First-principles data

Crystal  Space group  Case  Theory  Remark  Result
Ni3Sn2Bi  Cmcm  -  SevenNet-l3i5 (machine-learned potential)  -  atomic volume 18.2 Å^3/atom
RbLi2BiCl6  R-3  -  DFT (PBEsol)  -  bulk modulus B0 15 GPa
PtAu3  P4/mmm  (110) facet, 6.1-Å-thick slab  DFT (r2SCAN)  -  γ_surf 1.30 J/m²
Au2GeBi2  P-1  (100) facet, 7.9-Å-thick slab  DFT (r2SCAN)  -  work function φ 4.16 eV
SrMgAgAl2  Imm2  -  DFT (PBEsol)  -  wavenumber of the lowest-lying optical phonon at the Brillouin zone centre (negative if imaginary) 92.56 cm-1
ZnSiO3 (zinc metasilicate)  Ibam  Ga incorporated on the Si sublattice (Ga_Si), on 1 of 12 sublattice sites  hybrid DFT (HSE06)  -  computed widest gap in the density of states around EF 4.550 eV; computed energy gap between occupied and unoccupied states 0.667 eV; total spin magnetic moment of the cell 1 Bohr magnetons; largest local magnetic moment (spin contribution) 0.408 Bohr magnetons
HfPt3S8  C2/m  -  HISS  -  computed band-gap energy 2.09 eV
Ti4FeRh  P4/mmm  -  PET-OMat-S (machine-learned potential)  -  isotropic shear modulus μ (Hill approximation) 66.73 GPa; VRH Young's modulus 174.5 GPa; C11 261.9 GPa; C12 89.47 GPa; C13 109.0 GPa; C33 222.8 GPa
ordered Sn0.5Si0.1Ge0.4  Cm  -  AM05  doubtful: it includes the strain energy of another functional's geometry  mixing energy relative to SnGe and SnSi in the Cm structure 3.842 meV/atom
K2HfF6 (potassium hexafluorohafnate)  P-62m  -  rSCAN  -  computed band-gap energy 7.86 eV
AuCu5Sn6  P-3m1  Sb incorporated on the Sn sublattice (Sb_Sn) (site 2 of 3), 16.7% Sb doping  DFT (r2SCAN)  -  lattice parameter a 4.196 Å; unit-cell parameter c 15.31 Å; average bond length at the dopant site (6 nearest neighbors) 2.777 Å; relative change in volume per atom 0.536 %
Sc2Cr2CSi2  C2/m  -  DFT (r2SCAN)  -  lattice parameter a 10.29 Å; b lattice parameter 3.494 Å; unit-cell parameter c 6.698 Å
TiTaCu  P4/nmm  -  DFT (r2SCAN)  -  lattice parameter a 3.203 Å; unit-cell parameter c 9.048 Å; ρ 10.46 g/cm³; mean nearest-neighbour (NN) spacing 2.687 Å; minimum atomic pair distance r_min 2.595 Å
Mn2FeTaO6  R3  neutral vacant Fe site (Va_Fe), supercell size: 40 atoms  MS-B86bl  -  computed energy gap between occupied and unoccupied states 0.000 eV
Mg2PbS3  -  thin (11-20)-oriented layer, film thickness ~8 Å, plane indexed on the ordered lattice, Sn replacing the outermost Pb atoms  HSE03  -  computed band-gap energy 2.08 eV
PdAu3Cu2In3  P-62m  -  vdW-DF3-opt1  doubtful: it includes the strain energy of another functional's geometry  formation energy per atom -0.14 eV/atom